Simulation summary

diamond cubic Si (space group Fd-3m), Pd on Si's site, in its lowest form at each charge / DD-r2SCAN / Ω$_{rel}$ for q = +1 with E$_F$ at the valence-band maximum -1.2 Å^3 / ΔV$_{rel}$ (q = +1, E$_F$ = E$_C$) -3.9 Å^3 / lower bound over defect orientations of the formation energy change per unit tensile biaxial strain in the (001) plane, charge +1, Fermi level at VBM -34 meV/% / upper bound over defect orientations of the formation energy change per unit tensile biaxial strain in the (001) plane, charge +1, Fermi level at VBM 30 meV/% / strain derivative of the defect formation energy for uniaxial stress along [110] (tensile strain positive), charge state +1, E$_F$ at the VBM, minimum over defect orientations -65 meV/% / max. dE_f/dε over orientations (uniaxial stress ∥ [110], tensile ε > 0, q = +1, E$_F$ = E$_{VBM}$) 34 meV/%
rutile TiO2 with 2 Al for Ti and 1 O vacancy in 16 formula units, lowest arrangement found, (100) film at +1% biaxial strain, space group P1, the ideal rutile cell's axes / LDA (remark: the same calculation in PBEsol on the r2SCAN+rVV10 structure missed its lab check; the rutile cell can't hold a distortion that may lower it) / ion-clamped dielectric constant in the a direction 6.23 / relative permittivity at optical frequencies for E ∥ b 6.37 / cc component of the high-frequency dielectric tensor ε$_∞$ 7.73
ZnO (P63mc) with Si on 1.39% of the Zn sites (5.9×10²⁰ cm⁻³), periodic array of neutral dopants, at the undoped r2SCAN lattice, no spin-orbit coupling / LAK on r2SCAN geometries (remark: the same calculation in HSE06 missed its lab check) / free-carrier optical mass for light polarised along c (rigid-band host, equal electron concentration) 0.458 mₑ / optical mass tensor component normal to c for undoped host bands rigidly filled to the same electron density 0.475 mₑ
gas-phase dissociation Sn(tBu)(NMe2)3⁻ → Sn(NMe2)3 + tBu⁻ / ωB97M-V//ωB97X-D3(BJ) (remark: not checked against measurements) / ΔE of dissociation at 0 K 2.53 eV
gas-phase reaction Si(SiCl3)(OMe)3 → Si(OMe)3 + SiCl3 / a collision-limit estimate on PBE0-D3(BJ) (remark: not checked against measurements) / log10 of an upper bound on the high-pressure rate constant in s⁻¹ at 200 °C -16.8 / log10 of an upper bound on the high-pressure rate constant in s⁻¹ at 300 °C -10.4 / log10 of an upper bound on the high-pressure rate constant in s⁻¹ at 400 °C -5.8
Mo(110), with half a layer of O in threefold hollows (2×1), surface Mo atom (bonded to O and 10 Mo, and to O of the adsorbate; 1.1 Å below the adsorbate-free surface's top heavy atom) beside intact adsorbed Mo(CO)6, coverage 0.89 per nm² / RPBE ΔSCF on r2SCAN+rVV10 geometries (remark: its lab check passed, but had no case like this; at best metastable, as a reacted form is lower) / molybdenum 3d5/2 electron binding energy below the Fermi level after calibration against a single experimental peak 228.05 eV / Mo 3d5/2 core-level shift with respect to the substrate line 0.15 eV
reaction TiH$_2$Cl$_2$(g) → TiHCl$_2$(g) + H(g) / CCSD(T)//ωB97X-D3(BJ) (remark: not checked against measurements; some of this molecule's thresholds have a large triples correction) / 0 K bond dissociation energy 2.33 eV
low-density a-InGaZnO$_4$ model with ρ = 4.75 g·cm⁻³, Ga atom (bonded to 4 O at 1.83 to 1.87 Å) (the higher in coupling of 2 such), pristine, quenched model 5 / LAK on r2SCAN geometries (remark: such values missed their lab check; a learned potential made the glass) / ⁷¹Ga quadrupole coupling constant (C_Q) 7.7 MHz
I5 Nb1 (space group P$\bar{1}$) / r2SCAN+rVV10//rev-vdW-DF2 (remark: not checked against measurements; has imaginary modes) / Gibbs free energy of formation at 200 °C from solid Nb and I2 gas at 1 bar (harmonic approximation) -0.537 eV/atom / Gibbs free energy of formation at 300 °C from solid Nb and I2 gas at 1 bar (harmonic approximation) -0.474 eV/atom / Gibbs free energy of formation at 400 °C from solid Nb and I2 gas at 1 bar (harmonic approximation) -0.413 eV/atom
[Cu(C$_3$H$_4$N$_2$)$_2$]⁺(aq), linear, singlet, ligand bound by 2 ring N, protonated at ring N ×2; ligand, in any protonation state: imidazole / ωB97M-V/SMD//B3LYP-D4 with no outer waters / Cu–ligand Wiberg bond order (ring N donor) 0.28
wurtzite AlN alloyed with Ca and Ta at 8.33% and 4.17% of the cation sites, respectively, cell and ions relaxed to zero stress, one Al$_{42}$Ca$_4$Ta$_2$N$_{48}$ SQS cell, single ferroelectric domain / r2SCAN+rVV10 (remark: not checked against measurements) / elastic modulus C11 341 GPa / elastic modulus C12 136 GPa / elastic modulus C13 117 GPa / elastic modulus C33 302 GPa / elastic modulus C44 104 GPa
O vacancy in the vicinity of the a-SiO$_2$/a-HfO$_2$ interface, 2.7 Å into the amorphous HfO2 from interface 1, total charge 0, reaction: the O vacancy + H2 → 2 H on its cations / HSE06 (remark: one path at one site in one model; an end point may not be fully relaxed; more than one step, with one saddle converged; not checked against measurements) / E$_{TS}$ − E$_{IS}$ 0.20 eV
amorphous In-Ga-Zn-O (In:Ga:Zn = 5:1:3), O atom (bonded to 3 In and 1 Zn; 3.56 Å from the defect) at an O vacancy (charge 0; the missing O was bonded to 2 In and 1 Zn; nearest metals In at 1.4 Å, In at 2.1 Å, Zn at 2.2 Å, In at 3.2 Å and Zn at 3.3 Å) / HSE06 on r2SCAN geometries (remark: such values missed their lab check; a learned potential made the glass) / oxygen-17 quadrupolar coupling C_Q -1.36 MHz
an isolated pair of neutral Si and K atoms, lowest electronic state found, head-on collision, by centre-of-mass energy / scalar-relativistic ωB97M-V (remark: not checked against measurements) / r$_{min}$(E = 1000 eV) 0.4306 Å / r$_{min}$(E = 3000 eV) 0.2675 Å
gas-phase dissociative ionization e⁻ + SnH2Me → SnH2 + CH3⁺ + 2 e⁻ / r2SCAN-D4//ωB97X-D3(BJ) (remark: not checked against measurements) / thermochemical threshold at 0 K 11.85 eV
Bi_S point defect in suspended monolayer 2H-WS$_2$ / dielectric-dependent range-separated hybrid r2SCAN / maximum stable defect charge q$_{max}$ 1 e / most negative thermodynamically stable charge -1 e
the gas-phase reaction Al(C2H5)2(CH3) → Al(C2H5)2 + CH3 / r2SCAN-D4//PBE0-D3(BJ) (remark: not checked against measurements) / reaction enthalpy at 298 K 318.9 kJ/mol
Gd-doped polar orthorhombic Hf$_{0.5}$Zr$_{0.5}$O$_2$ (Pca2₁) with Gd on 6.25% of cation sites and charge-compensating vacancies on 1.56% of O sites, one Hf$_{15}$Zr$_{15}$Gd$_2$O$_{63}$ quasi-random supercell as a single-domain (001) film, equibiaxial strain of -3%, Voigt axes set with 1 on the long axis and 3 on the polarization vector counted from the fluorite structure / LDA (remark: not checked against measurements; functionals disagree widely) / piezoelectric coefficient e$_{33}$ -0.98 C/m2
OH-terminated amorphous SiO$_2$ (4.1 OH/nm²), reaction O-H* + SiPh(OMe)3 → O-SiPh(OMe)2* + MeOH (first ligand exchange), 1.45 nm² surface cell / RPBE//r2SCAN+rVV10 (remark: r2SCAN+rVV10 missed its lab check on barriers; one patch of a glass that a learned potential made) / E$_a$ from the adsorbed state 1.69 eV / apparent barrier referenced to separated reactants 1.93 eV / E$_a$,rev (from adsorbed products) 1.64 eV / overall activation energy, largest rise from any state to a later one, with desorption included 1.93 eV
vacuum-separated HfO$_2$ (100) slab containing 4 cation planes and constructed from the non-centrosymmetric orthorhombic structure (space group Pca2_1), unpassivated film, lattice optimized in the film plane, pre-relaxation areas, c is the polar axis / r2SCAN+rVV10 (remark: not checked against measurements; the film left that phase as it relaxed, and what it became depends on the search) / average bond length d$_{avg}$ of surface O coordinated to 2 metal atoms 1.97 Å / mean net Bader charge of surface O coordinated to 2 metal atoms -1.23 e / average bond length d$_{avg}$ of surface O coordinated to 4 metal atoms 2.20 Å / mean net Bader charge of surface O coordinated to 4 metal atoms -1.36 e
(41$\bar{5}$1) twin boundary of hexagonal close-packed Ru / RPBE (remark: the same calculation in r2SCAN missed its lab check) / grain boundary formation energy 2.042 J m-2
bare TiN(100) surface, C atom (bonded to O and Mo, and to Ti of the surface) of intact adsorbed Mo(CO)6, adsorption density 0.86 nm⁻² / r2SCAN+rVV10 / C–O bond length 1.23 Å / C–Mo bond length 2.24 Å / d(C–Ti_surf) 2.12 Å / z coordinate relative to the highest non-hydrogen atom of the slab without adsorbate 1.8 Å
LiCu2Ge (space group Fm-3m), r2SCAN structure / r2SCAN / ballistic conductance per unit area across the (001) plane 0.811 ×10¹⁵ S/m² / ballistic conductance per unit area across the (110) plane 0.791 ×10¹⁵ S/m² / ballistic conductance per unit area across the (111) plane 0.807 ×10¹⁵ S/m²
F substituting for one Al atom at a depth of 2.1 Å in Al/Ni-terminated NiAl(110), off-site relaxation of F / r2SCAN+rVV10 on rescaled rev-vdW-DF2 geometries (remark: the same calculation in rev-vdW-DF2 missed its lab check on pure metals; metastable, as a structure with a displaced host atom lies over 1 eV lower) / substitutional formation energy E$_f$ (μ_F from gaseous HF minus 1/2 H$_2$, μ_Al from bulk solid Al) 3.94 eV / ΔE$_{seg}$ (this site minus the equivalent site at 4.2 Å depth) 0.19 eV
a rearranged form of bare β-Ga2O3(010), after adsorbing 15.3 HCl per nm², 1.37 nm² cell / r2SCAN+rVV10 (remark: a rebuilt layer, which a real surface needn't reach) / mean net Bader charge before modification, lifted surface Ga atoms bonded to 2 added Cl atoms 1.97 e / average Bader atomic charge after the modification, for lifted surface Ga bonded to 2 of the added Cl 1.83 e / mean intact Ga–O back-bond length prior to modification for a raised surface Ga atom that binds 2 added Cl 1.905 Å / average length of the remaining back bonds to O on the modified surface, for lifted surface Ga binding 2 added Cl 1.888 Å
gas-phase oxidative-addition pathway from Ni(CO)$_3$ + SiH$_2$Cl$_2$ to Ni(SiH$_2$Cl)Cl(CO)$_3$ / transition-state theory with Eckart tunneling on ωB97M-V//ωB97X-D3(BJ) (remark: this method missed its lab check on rates; may be far slower at low pressure) / log10 per-collision reaction probability (HPL, 100 °C) -20.3 / log10 per-collision reaction probability (HPL, 200 °C) -17.2 / log10 per-collision reaction probability (HPL, 300 °C) -15.2 / log10 per-collision reaction probability (HPL, 400 °C) -13.7
the gas-phase silylation RhCl3 + Si2H6 → Rh(SiH3)Cl2 + SiH3Cl / ωB97M-V on a saddle from the learned potential OrbMol-v2 (remark: not checked against measurements; DFT didn't confirm this saddle; a ground state's spin is unsure) / transition-state electronic energy relative to the separated reactants (triplet path) -59.4 kJ/mol
an O vacancy with added N near the interface of amorphous Al2O3 on amorphous InGaZnO4, 0.7 Å into the amorphous InGaZnO4 from interface 2 / HSE06 (remark: one site in one model) / net spin polarization N↑ − N↓ in charge state -1 0.00 μ_B / shortest bond length of the N atom, to Al, charge state -1 1.785 Å / IAO-based partial atomic charge on N at total charge -1 -1.05 e
reaction IrCl3* + H* → IrCl2* + HCl* on the Ir(111) surface / harmonic transition-state theory on rev-vdW-DF2 (remark: this method missed its lab check on barriers; only an estimate, as no saddle converged) / log10 of the forward reaction rate per site in s⁻¹ at unit coverages and 200 °C 3.4 / log10 of the forward reaction rate per site in s⁻¹ at unit coverages and 300 °C 5.3 / log10 of the forward reaction rate per site in s⁻¹ at unit coverages and 400 °C 6.7
a 3-layer stack of BN in Ab Bc Ab stacking, sites lettered from the bottom, anions in capitals, doped by two symmetric gates, carriers at 300 K, atoms held fixed, steps are vacuum above minus below, each extrapolated to the plane midway between the outermost atoms / rev-vdW-DF2 (remark: the same calculation in r2SCAN+rVV10 missed its lab check) / electrostatic potential step at p = 3×10¹³ cm⁻² 0.0 mV / electrostatic potential step at p = 1×10¹³ cm⁻² 0.0 mV / electrostatic potential step at p = 0.3×10¹³ cm⁻² 0.0 mV / ΔV (undoped) 0.0 mV
a single Ru adatom on Ta(110) with Ag in a quarter of its top layer / PBEsol (remark: the same calculation in r2SCAN+rVV10 missed its lab check on metal adatoms; the added element's arrangement is assumed) / adatom adsorption energy, E$_{ads}$ = E(slab+atom) − E(slab) − E(atom) -7.307 eV
gas-phase dissociative ionization e⁻ + LaCl2(NEtMe) → LaCl(NEtMe) + Cl⁺ + 2 e⁻ / ωB97M-V//ωB97X-D3(BJ) (remark: not checked against measurements) / thermochemical threshold at 0 K 18.51 eV